crystal; theory; remark; result; experiment
germanium/magnesium sulfide heterojunction, pseudomorphic on GaAs(110); HSE06 + SOC; this method failed a lab check: barrier for electrons; electron barrier from the first layer into the second 0.505 eV; -
GaAsSb (75% Sb)/Al0.4375Ga0.5625As0.4375Sb0.5625 heterojunction, pseudomorphic on GaSb(001); HSE06 + SOC; -; "electron barrier from the first layer into the second 0.291 eV; hole barrier from the first layer into the second 0.248 eV; calculated first layer's gap 0.325 eV; calculated second layer's gap 0.864 eV"; -
indium antimonide/InGaSb (87.5% In) heterojunction, pseudomorphic on In0.8125Ga0.1875Sb(001); HSE06 + SOC; -; "electron barrier from the first layer into the second -0.0630 eV; hole barrier from the first layer into the second 0.0208 eV; calculated first layer's gap 0.0996 eV; calculated second layer's gap 0.0574 eV"; -
AlGaSb (25% Al)/indium arsenide heterojunction, pseudomorphic on AlAs0.125Sb0.875(001); HSE06 + SOC; -; "electron barrier from the first layer into the second -1.10 eV; hole barrier from the first layer into the second 0.485 eV; calculated first layer's gap 0.885 eV; calculated second layer's gap 0.274 eV"; -
Y0.5Bi0.5ScO3/AgTa0.25Nb0.75O3 heterojunction, pseudomorphic on SrTiO3(001); a dielectric-dependent hybrid + SOC; this method failed a lab check: barrier for electrons; electron barrier from the first layer into the second -1.99 eV; -
zinc telluride/gallium antimonide heterojunction, pseudomorphic on ZnTe(110); HSE06 + SOC; this method failed a lab check: barrier for electrons; electron barrier from the first layer into the second -0.564 eV; the interface of GaSb with ZnTe: conduction band offset 1.25 eV (in size, crystalline ZnTe on GaSb(110), photoemission)
InAsSb (6.25% Sb)/In0.8125Al0.1875As0.9375Sb0.0625 heterojunction, pseudomorphic on GaSb(001); HSE06 + SOC; -; "electron barrier from the first layer into the second 0.232 eV; hole barrier from the first layer into the second 0.0748 eV; calculated first layer's gap 0.208 eV; calculated second layer's gap 0.515 eV"; -
In0.8125Ga0.1875As0.5P0.5/In0.6875Ga0.3125As0.5P0.5 heterojunction, pseudomorphic on InP(001); HSE06 + SOC; -; "electron barrier from the first layer into the second 0.0185 eV; hole barrier from the first layer into the second -0.0114 eV; calculated first layer's gap 0.938 eV; calculated second layer's gap 0.945 eV"; -
InGaAs (37.5% In)/InAsP (43.75% P) heterojunction, pseudomorphic on InP(001); HSE06 + SOC; -; "electron barrier from the first layer into the second 0.0352 eV; hole barrier from the first layer into the second 0.130 eV; calculated first layer's gap 0.602 eV; calculated second layer's gap 0.767 eV"; -
HgMgS (6.25% Hg)/zinc selenide heterojunction, pseudomorphic on ZnSe(001); HSE06 + SOC; -; "electron barrier from the first layer into the second -0.145 eV; hole barrier from the first layer into the second -1.34 eV; calculated first layer's gap 3.81 eV; calculated second layer's gap 2.32 eV"; -
Al0.875Ga0.125As0.5625P0.4375/Al0.1875Ga0.8125As0.125P0.875 on GaAs(001); HSE06 + SOC; -; "electron barrier from the first layer into the second 0.0806 eV; hole barrier from the first layer into the second -0.289 eV; calculated first layer's gap 1.90 eV; calculated second layer's gap 1.69 eV"; -
InAsP (87.5% P)/indium phosphide heterojunction, pseudomorphic on GaP0.25Sb0.75(110); HSE06 + SOC; -; "electron barrier from the first layer into the second 0.0358 eV; hole barrier from the first layer into the second 0.0556 eV; calculated first layer's gap 1.16 eV; calculated second layer's gap 1.25 eV"; -
GaAsSb (6.25% Sb)/Al0.25Ga0.75As0.5625Sb0.4375 heterojunction, pseudomorphic on GaAs(001); HSE06 + SOC; -; "electron barrier from the first layer into the second 0.361 eV; hole barrier from the first layer into the second -0.368 eV; calculated first layer's gap 1.13 eV; calculated second layer's gap 1.13 eV"; -
InAs/AlSb on InAs0.6875P0.3125(001); HSE06 + SOC; -; "electron barrier from the first layer into the second 1.26 eV; hole barrier from the first layer into the second -0.257 eV; calculated first layer's gap 0.310 eV; calculated second layer's gap 1.32 eV"; "the interface of AlSb with InAs: conduction band offset 1.35 eV (AlSb's edge is the higher, 300 K); the interface of InAs with AlSb: valence band offset 0.11 eV (AlSb's edge is the higher, 300 K)"
InAsP (37.5% P)/AlPSb (62.5% Sb) heterojunction, pseudomorphic on InP(001); HSE06 + SOC; -; "electron barrier from the first layer into the second 0.766 eV; hole barrier from the first layer into the second -0.0796 eV; calculated first layer's gap 0.697 eV; calculated second layer's gap 1.38 eV"; -
Si0.09375Ge0.90625/Si0.71875Ge0.28125 on Ge(110); HSE06 + SOC; -; "electron barrier from the first layer into the second -0.253 eV; hole barrier from the first layer into the second 0.352 eV; calculated first layer's gap 0.749 eV; calculated second layer's gap 0.848 eV"; -
β-Ga2O3/β-AlIn0.25Ga0.75O3 heterojunction, pseudomorphic on β-AlIn0.25Ga0.75O3(010); a dielectric-dependent hybrid + SOC; -; "electron barrier from the first layer into the second 0.622 eV; calculated first layer's gap 5.11 eV; calculated second layer's gap 5.80 eV"; -
GaAsP (56.25% P)/gallium arsenide heterojunction, pseudomorphic on GaAs0.4375P0.5625(001); HSE06 + SOC; -; "electron barrier from the first layer into the second -0.241 eV; hole barrier from the first layer into the second -0.365 eV; calculated first layer's gap 2.02 eV; calculated second layer's gap 1.42 eV"; -
LaGa0.5Sc0.5O3/K0.5Na0.5SbO3 heterojunction, pseudomorphic on GdScO3(001); a dielectric-dependent hybrid + SOC; this method failed a lab check: barrier for electrons; electron barrier from the first layer into the second -4.96 eV; -
K0.5Ag0.5SbO3/calcium stannate heterojunction, pseudomorphic on SrTiO3(001); a dielectric-dependent hybrid + SOC; this method failed a lab check: barrier for electrons; electron barrier from the first layer into the second 2.82 eV; -
silicon/SiGe (31.25% Ge) heterojunction, pseudomorphic on Si0.78125Ge0.21875(001); HSE06 + SOC; -; "electron barrier from the first layer into the second 0.242 eV; hole barrier from the first layer into the second -0.218 eV; calculated first layer's gap 0.979 eV; calculated second layer's gap 1.00 eV"; -
Zn0.125Mg0.875S0.5Se0.5/ZnCdS (12.5% Zn) heterojunction, pseudomorphic on InP(001); HSE06 + SOC; -; "electron barrier from the first layer into the second -1.09 eV; hole barrier from the first layer into the second -0.321 eV; calculated first layer's gap 3.54 eV; calculated second layer's gap 2.12 eV"; -
GaN/In0.125Al0.8125Ga0.0625N on GaN(10−10); HSE06 + SOC; -; "electron barrier from the first layer into the second 0.456 eV; calculated first layer's gap 3.22 eV; calculated second layer's gap 4.07 eV"; -
AlGaP (31.25% Al)/Al0.125Ga0.875As0.625P0.375 heterojunction, pseudomorphic on GaP(001); HSE06 + SOC; -; "electron barrier from the first layer into the second 0.123 eV; hole barrier from the first layer into the second -0.602 eV; calculated first layer's gap 2.22 eV; calculated second layer's gap 1.74 eV"; -